According to hybrid DFT (HSE06), an O vacancy with added S near the interface of SiO2 on Si3N4 (at a depth of 0.2 Å in amorphous Si$_3$N$_4$ from interface 1) (remark: one site in one model) has a total spin magnetization in charge state 0 of 0.00 μB, a nearest-neighbour distance of the S atom (S–Si), q = 0 of 2.095 Å and an intrinsic atomic orbital (IAO) partial charge of S in charge state 0 of -0.43 e.

According to rev-vdW-DF2, CH3NC adsorbed on Sc/Si-terminated ScSi(010) (axes c < a < b) has a minimum adsorbate–surface C–Si distance of 1.89 Å, a minimum adsorbate–surface C–Sc distance of 2.29 Å, a minimum adsorbate–surface N–Sc distance of 2.22 Å, a longest intra-adsorbate C-N bond length of 1.46 Å and a longest intra-adsorbate C-H bond length of 1.11 Å.